First-principles data

At the r²SCAN level, Mg₃PtAu₂ (P4/mmm) shows a resistivity at 300 K with current parallel to a of 6.3 micro-ohm cm and a c-axis resistivity at 300 K of 7.7 micro-ohm cm.

At the r²SCAN level, TaN (P-62m) shows a resistivity at 300 K with current parallel to a of 11 micro-ohm cm and a c-axis resistivity at 300 K of 12 micro-ohm cm. In the lab, it shows a resistivity of 128 μΩ cm (ε).